Computed values

compound, space group, system, method, result
IrO12Sc6 (10-11) surface, #148, "terminated by 2 O, with Sc beneath", DFT (r2SCAN), half the trace of the surface stress tensor (tensile positive) -1.8 N/m
LuV0.375Ni0.625O3, #62, statistically disordered mixed crystal, r2SCAN+U, ⟨dNN(V–O)⟩ 1.91 Å; ⟨dNN(Ni–O)⟩ 2.06 Å